We ran HSE06 ΔSCF on r2SCAN geometries on an In atom (neighbours O at 2.13, 2.24, 2.25, 2.33 and 2.35 Å; H at 1.85 Å; nearest metal Ga at 3.10 Å; 1.85 Å from the defect) at an O vacancy holding one H (charge +1; as H on metal; the missing O was bonded to 3 In; nearest metals In at 1.9 Å, In at 2.2 Å, In at 2.3 Å, Ga at 2.9 Å and Ga at 3.5 Å) in InGaZnO4 quenched into the amorphous state at 3 K ps⁻¹ (remark: not checked against measurements; a learned potential made the glass; without the cell's charged background, about 0.2 eV higher per unit of positive charge) and found that its core-level In 3d binding-energy shift (relative to its element's mean in the defect-free film) is 0.27 eV.